reconstructed bare m-HfO2 (001), with O swapped for 2 Br at 0.9 nm⁻², recoil ejection of HfBr from the surface, outward kick normal to the surface on all of HfBr including shared ligands, 5 Hf-O and 2 Br-Hf bonds to the surface, Hf 1.92 Å below the highest atom, A = 1.06 nm², T = 0 K; HSE06 on r²SCAN geometries (remark: not checked against measurements); unrelaxed removal energy of neutral HfBr (all atoms fixed): 21.34 eV
(110) face of RuO2 with no adsorbed species, recoil ejection of O from the surface, momentum imparted along the outward normal to the topmost atom, O, held to the surface by 2 O-Ru bonds, 1.18 nm² surface cell at 0 K; PBEsol on r²SCAN geometries (remark: not checked against measurements); energy to remove a neutral O atom to infinity without relaxation: 6.23 eV
Si0.5Ge0.5 (100) (2×1) dimer-reconstructed surface, one H per dimer atom, partly Cl-substituted (0.8 Cl/nm² in place of H), recoil ejection of Cl from the surface, outermost Cl atom with 1 Cl-Si bond to the surface, recoil along the outward surface normal, 1.22 nm² cell, 0 K; HSE06 on r²SCAN geometries (remark: not checked against measurements); energy to remove a neutral Cl atom to infinity without relaxation: 4.18 eV
clean Al(111) surface after addition of 7.3 O/nm², recoil ejection of O from the surface, momentum imparted along the outward normal to the topmost atom, O, held to the surface by 3 O-Al bonds, 0.83 nm² surface cell at 0 K; r2SCAN (remark: this method missed its lab check on differences between elements' cohesive energies); energy to remove a neutral O atom to infinity without relaxation: 8.28 eV
hydroxylated α-Al2O3(0001), with 15.3 bridging OH per nm², then modified (OH replaced by Cl: 0.7 per nm²), recoil ejection of Cl from the surface, outermost Cl atom with 1 Cl-Al bond to the surface, recoil along the outward surface normal, 1.37 nm² cell, 0 K; r²SCAN+rVV10 on r²SCAN geometries (remark: not checked against measurements); energy to remove a neutral Cl atom to infinity without relaxation: 5.44 eV
reconstructed amorphous InGaZnO4 with OH, recoil ejection of Zn from the surface, Zn atom 1.66 Å below the topmost atom, with 4 Zn-O bonds to the surface, recoil along the outward surface normal, 1.16 nm² cell, 0 K; PBEsol on r²SCAN geometries (remark: not checked against measurements; a learned potential made the glass); energy to remove a neutral Zn atom to infinity without relaxation: 8.04 eV
HCl-modified H-Si(110) (originally one H on each top Si, 3.2 HCl/nm² added), recoil ejection of H from the surface, outward normal impulse on the hydrogen atom, bound to 1 surface silicon atom and recessed 0.97 Å from the highest atom, 1.25 nm² simulation cell at 0 K; PBEsol on r²SCAN geometries (remark: the same calculation in r2SCAN missed its lab check on differences between elements' cohesive energies); energy to remove a neutral H atom to infinity without relaxation: 3.73 eV
clean Ru(0001) surface after addition of 1.3 O/nm², recoil ejection of O from the surface, momentum imparted along the outward normal to the topmost atom, O, held to the surface by 3 O-Ru bonds, 0.76 nm² surface cell at 0 K; PBEsol on r²SCAN geometries (remark: the same calculation in r2SCAN missed its lab check on differences between elements' cohesive energies); energy to remove a neutral O atom to infinity without relaxation: 6.89 eV